First-principles data

hybrid DFT (HSE06) gives Pb4GeTe5 (R3m) a computed minimum direct band gap of 1.21 eV. DFT (r2SCAN) gives IrBe (Pm3̄m, cubic) an E_f of -0.58 eV atom⁻¹.